First-principles data

CeFe₂Si₂ (space group I4/mmm); DFT (r2SCAN); shear modulus 68.4 GPa; Young's modulus 171 GPa; Poisson's ratio ν 0.25; crystallographic density D_x 6.22 g cm⁻³; inverse volume compressibility 116 GPa; universal elastic anisotropy (A_U) 0.33
YGa₂Sb (space group P4/mmm); DFT (r2SCAN); shear modulus 34.4 GPa; Young's modulus 88.0 GPa; Poisson's ratio ν 0.28; crystallographic density D_x 6.62 g cm⁻³; inverse volume compressibility 66.2 GPa; universal elastic anisotropy (A_U) 0.25